Simulation summary

ordered YHf0.5Zr0.5N2 (P2/m), neutral yttrium monovacancy (VY) (site 1 of 2), 64-atom cell, from the pure elements by LDA (remark: doubtful: it includes the strain energy of another functional's geometry) → defect formation enthalpy ΔHf 4.10 eV
Hf3TiIn2Al2 (I4mm) by LDA → density of states within about 0.4 eV of the Fermi energy 0.708 states/eV per atom
AuInSn (F-43m), neutral interstitial helium (He_i), 24-atom cell, from the pure elements by r2SCAN → defect formation enthalpy ΔHf 0.50 eV
FeMnAl2 (P4/mmm), ruthenium incorporated on the iron sublattice (RuFe), 1 in 8 by PBEsol → substitutional energy -0.43 eV
La3AuAg3(100) surface (Imm2), 9.3 Å film by HSE06 → density of states within about 0.2 eV of the Fermi energy 0.603 states/eV per atom
Ca2MoN3(100) surface (P-1), 9.8 Å film by HSE06 → calculated band gap Eg 1.37 eV
Y5AgCu2 (I4/mcm), neutral interstitial carbon (C_i), 32-atom cell, from the pure elements by r2SCAN → defect formation enthalpy ΔHf -0.35 eV
BaMg5Ga2 (Immm), neutral barium monovacancy (VBa), 32-atom cell, from the pure elements by LDA (remark: doubtful: it includes the strain energy of another functional's geometry) → defect formation enthalpy ΔHf 3.10 eV
Y2SSe2(010) surface (Immm), 11.2 Å film by LDA (VWN) → calculated min. direct gap 1.274 eV
ZrPd14In (P4/mmm), neutral palladium monovacancy (VPd) (site 5 of 5), 32-atom cell by PBEsol → density of states within about 0.4 eV of the Fermi energy 1.031 states/eV per atom
Ru2Ni2Cu3 (R3m), silver incorporated on the ruthenium sublattice (AgRu) (next to 6 Cu and 6 Ru), 12.5% Ag by MS0 → density of states within about 0.4 eV of the Fermi energy 0.827 states/eV per atom
BaHfAs2O8 (P-3), Sb substituting for As, 1 in 6 by WC (remark: doubtful: it includes the strain energy of another functional's geometry) → substitutional energy 1.08 eV
Zr3NiSi3 (C2/m) by r²SCAN+rVV10 → density of states within about 0.4 eV of the Fermi energy 0.460 states/eV per atom
Mg5Pd4Sn(110) surface (P4/mmm), 8.8 Å film by PBEsol → density of states within about 0.2 eV of the Fermi energy 0.386 states/eV per atom
ZrRh2Cu (P4/mmm), Pt substituting for Cu, 1 in 8 by r2SCAN → substitutional energy -0.78 eV
pilsenite (Bi4Te3), gold incorporated on the bismuth sublattice (AuBi) (6-fold site), 1 in 16 by MACE-MPA-0 (machine-learned potential) → substitutional energy 0.49 eV
Mo4CoGaS8 (F-43m) by r2SCAN → magnetization M 0.14 μ_B/atom
CsCrVCl6(11-20) surface (P312), 12.4 Å film by PBEsol → calculated band gap Eg 0.19 eV
CuGaAl(101) surface (P4/nmm), 9.9 Å film by LDA → work function Φ 4.40 eV
Zr5Te6 (P-3m1), bismuth incorporated on the zirconium sublattice (BiZr) (site 2 of 4), 1 in 15 by PBEsol → density of states within about 0.4 eV of the Fermi energy 0.596 states/eV per atom
UGeTe (I4/mmm), niobium incorporated on the uranium sublattice (NbU), 25% Nb by HSE06 → total magnetic moment per cell 6.985 μB, maximum local spin moment 2.394 μB
Rb2ZrCl4Br2 (C2/m), (010) surface, 10.9 Å film by LDA → ionization potential (IP) 7.14 eV
Nb5Ru6Pd (Immm), (001) surface, 12.7 Å film by r2SCAN → work function Φ 4.60 eV
CsCl2(110) surface (I4/mmm), 10.0 Å film by HSE06 → ionization potential (IP) 6.73 eV
KLa2TaO6 (R3), tungsten incorporated on the tantalum sublattice (WTa), 1 in 4 by DD-r²SCANH → calculated widest band gap in the vicinity of the Fermi level 2.998 eV, calculated highest occupied to lowest unoccupied eigenvalue gap 2.557 eV, total magnetic moment per cell 1 μB, maximum local spin moment 0.679 μB
chalcopyrite CuInS2, selenium incorporated on the indium sublattice (SeIn), 1 in 8 by PBEsol → substitutional energy 2.86 eV
ZrAu2Al2(100) surface (P4/nmm), 8.1 Å film by r²SCAN+SOC → work function Φ 4.57 eV
RhAu4, (101) film, about 10 Å thick ({531} on the underlying cubic axes) by HSE06 (remark: doubtful) → density of states within about 0.2 eV of the Fermi energy 0.378 states/eV per atom
NbCo3Ni3Al (Amm2), neutral cobalt monovacancy (VCo) (site 2 of 2), 32-atom cell by vdW-DF → density of states within about 0.4 eV of the Fermi energy 1.036 states/eV per atom, spin polarization near EF -31.43 %, total magnetic moment per cell 8.614 μB, maximum local spin moment 0.823 μB
Nb3MoN4 (P-6m2), B substituting for N (next to 6 Nb), 1 in 16 by MS1 → density of states within about 0.4 eV of the Fermi energy 0.345 states/eV per atom
BaPtBiO6 (P312), neutral interstitial copper (Cu_i), 27-atom cell by r2SCAN → maximum host-atom displacement 0.473 angstrom
MgZnTi2O6 (R3) by vdW-DF3-opt1 → calculated band gap Eg 3.25 eV